First-principles data

Q: What does r2SCAN+rVV10 give for the etch step (*O)2SiF2 + ClF3(g) → (*O)SiF3 + *OClF2 (ClF3 breaking the Si-O back bond) on α-quartz SiO2(0001) with 9.7 F per nm² (simulation cell with a 1.44 nm² cross-section parallel to the surface) (remark: this method missed its lab check on barriers; a lower path may exist)?
A: The activation barrier (from the adsorbed state) is 1.32 eV, the transition-state energy (relative to the separated reactants) is 0.99 eV and the overall barrier (largest rise from any state to a later one) is 1.32 eV.

Task: estimate the r2SCAN+rVV10 result for the reaction O-H* + Mo(NtBu)2(NMe2)2 → O-Mo(NtBu)2(NMe2)* + HNMe2 (Mo(NtBu)2(NMe2)2 = bis(tert-butylimido)bis(dimethylamido)molybdenum) on a-TiO2 slab with 4.1 surface OH per nm² (cell footprint 1.46 nm²) (remark: this method missed its lab check on barriers; a lower path may exist; one patch of a glass that a learned potential made).
Answer: activation barrier (from the adsorbed state) 0.32 eV and transition-state energy (relative to the separated reactants) -1.54 eV

Q: What does HSE06-D3(BJ)//r2SCAN+rVV10 give for the ligand transfer F* + Sn(acac)2 → acac* + SnF(acac), which hands acac to a top Zr atom (originally bonded to 6 F) on (100) face of β-ZrF4 (simulation cell with a 1.54 nm² cross-section parallel to the surface) (remark: r2SCAN+rVV10 missed its lab check on barriers; a lower path may exist)?
A: The activation barrier (from the adsorbed state) is 0.01 eV, the transition-state energy (relative to the separated reactants) is -1.71 eV, the reverse barrier (from the adsorbed products) is 1.07 eV and the overall barrier (largest rise from any state to a later one, desorption included) is 1.57 eV.

Q: What does RPBE//r2SCAN+rVV10 give for the etch step (*N)2SiF2 + CH2F2(g) → (*N)SiF3 + *N(CH2F) (CH2F2 breaking the Si-N back bond; once the site has reacted with 1 HF; the site also has a dative bond to *NH2) on β-Si3N4(0001) with a NH2 coverage of 6.0 nm⁻² and a NH coverage of 6.0 nm⁻² (simulation cell with a 1.50 nm² cross-section parallel to the surface) (remark: r2SCAN+rVV10 missed its lab check on barriers)?
A: The activation barrier (from the adsorbed state) is 3.31 eV, the transition-state energy (relative to the separated reactants) is 3.29 eV and the reverse barrier is 1.94 eV.